## Zr3TiO8 [I-42m], (001) surface, ending in 2 O over 2 Zr, from the bulk band edges
HSE06 results
electron affinity: 3.58 eV

## BiInO3 (1 1 1) surface [C2/c, no. 15], half a layer of O termination above Bi
r2SCAN results
calculated gap at face: 3.23 eV

## zircon-type ZrSiO4, silicon–oxygen divacancy
HSE06 results
remark: the host may rearrange around v_O–v_Si(+1); v_O–v_Si can rearrange into a lower defect
transition level above valence band (+1/-2): 2.44 eV
transition level below conduction band (+1/-2): 4.01 eV

## Be2Sn2AsP3 (1 1 -1) surface [C2, no. 5], P termination above Be, from the bulk band edges
r2SCAN results
ionization energy: 5.21 eV

## m-HfO2, Hf-site Lu complexed with Hf-site Ca
r2SCAN results
remark: the host may rearrange around Ca_Hf–Lu_Hf(0); the host may rearrange around Ca_Hf–Lu_Hf(-1)
transition level above valence band (0/-1): 0.22 eV

## La2Sb (1 1 0) surface [I4/mmm, no. 139], half a layer of La termination above LaSb
r2SCAN+rVV10 results
tensile surface stress averaged over directions: 0.7 N/m

## Mg3Al2Si3O12 [Ia-3d], Ti on Al's site
r2SCAN with HSE06 band edges results
emission width at 300 K (hole capture at charge 0): 0.82 eV

## Sr2ZnPdO5 [Cmc21, no. 36], Pd-site Nd
r2SCAN with HSE06 band edges results
remark: further charges may be stable; 4f levels left out
transition level above valence band (0/-1): 0.30 eV
transition level below conduction band (0/-1): 1.62 eV

## L12 TiAl3, isolated W solute atom
r2SCAN results
remark: it replaces Al
heat of solution at saturation: 0.19 eV
change of volume: 0.8 Å³ per solute atom

## monoclinic ZrO2 [P21/c, no. 14], Zr-site Sr complexed with Zr-site Ca
HSE06 results
remark: the host may rearrange around Ca_Zr–Sr_Zr(0)
net spin moment (charge 0): 0 μB

## SrGe2P2 [P42mc, no. 105], Sr-site vacancy, site 2a at 0 0 0, in the growth that favours it most
r2SCAN with HSE06 band edges results
formation energy with Fermi level at valence band top (charge 0): 1.64 eV
formation energy with Fermi level at valence band top (charge -1): 1.65 eV
formation energy with Fermi level at valence band top (charge -2): 1.70 eV

## Zr3C2O (0 0 1) surface [C2/m, no. 12], half a layer of CO2 termination above 3 Zr
r2SCAN results
outer atoms move out from slab middle (O): -0.32 Å
outer atoms move out from slab middle (C): -0.28 Å

## Cu2Ru3O8 (3 1 0) surface [C2/m, no. 12], O termination above RuO
r2SCAN results
tensile surface stress averaged over directions: 0.2 N/m

## corundum (Al2O3), O-site Cl complexed with Al-site C
HSE06 results
remark: C_Al–Cl_O can rearrange into a lower defect
metastable transition level above valence band (0/-1): 5.50 eV
metastable transition level below conduction band (0/-1): 2.61 eV

## tetragonal NbRu (1 1 0) surface, NbRu termination above NbRu
r2SCAN results
surface energy: 1.87 J/m2

## La(CN2)Cl [P21/m, no. 11], interstitial La
r2SCAN with HSE06 band edges results
transition level above valence band (+3/+2): 2.90 eV
transition level below conduction band (+3/+2): 1.76 eV

## Sn2P2Se6 [P21/c], interstitial H
r2SCAN+rVV10 with HSE06 band edges results
remark: further charges may be stable
transition level above valence band (+1/-1): 0.95 eV
transition level below conduction band (+1/-1): 0.76 eV

## GdBiO4 [P21/c], (210) surface, ending in 2 O (out of 3 O) over O, O, O, O (out of 3 O) and O, from the bulk band edges
HSE06 results
electron affinity: 5.19 eV

## SrGa2(P2O7)2 [P-1], (112) surface, ending in O over half a plane of O and O
r2SCAN results
calculated gap at face: 3.94 eV

## GaP, diffusion of interstitial Mn, q = +2, unpaired electrons: 5
RPA+ on HSE06's orbitals results
migration barrier (in all three dimensions): 0.96 eV

## Mo5Al22 [Fdd2, no. 43], neutral Al-site vacancy, site 16b at 0.02 0.24 0.58, Al-rich
r2SCAN results
defect formation energy: 1.60 eV

## Mg0.75Ni0.25MoO4 [P2/c, no. 13], randomly mixed alloy
r2SCAN+U results
volume: 10.8 Å³/atom

## Sr2ZnHfS5 [Cmc21], (100) surface, ending in half a plane of Sr2ZnHfS5 over Sr2ZnHfS5
r2SCAN results
surface energy: 0.76 J/m2

## Cd2OSe (1 0 1) surface [I-42d, no. 122], half a layer of Cd termination above Se, from the bulk band edges
HSE06 results
electron affinity: 5.35 eV

## TiCu0.75Ni0.25Si [Pnma, no. 62], randomly mixed alloy
r2SCAN results
volume: 13.4 Å³/atom

## MoAs2 [C2/m], (001) surface, ending in As over Mo
r2SCAN results
outer atoms move out from slab middle (As): -0.38 Å

## sinoite (Si2ON2), N-site F
r2SCAN with HSE06 band edges results
unpaired electrons (charge +2): 0.00
unpaired electrons (charge 0): 0.00
unpaired electrons (charge -1): 1
unpaired electrons (charge -2): 0.00

## Ag2SnGeS4 [Pmn21], Ag vacancy, in the growth that favours it most
r2SCAN with HSE06 band edges results
formation energy with Fermi level in mid gap: 0.16 eV

## K2TiF5 [Pnma], (001) surface, ending in K over 2 F, K and 2 F, from the bulk band edges
HSE06 results
ionization energy: 3.62 eV

## TiTaN (1 0 0) surface [Pnma, no. 62], half a layer of TiN termination above Ta
r2SCAN results
work function: 3.51 eV

## YAlO3 [Pnma, no. 62], O-site vacancy, site 4c at 0.48 0.25 0.58
r2SCAN with HSE06 band edges results
remark: further charges may be stable
emission width at 300 K (electron capture at charge +2): 0.71 eV

## Mg2SnGeN4 [Pmn21, no. 31]
r2SCAN results
calculated least direct gap: 1.95 eV
calculated band gap with spin-orbit coupling: 1.95 eV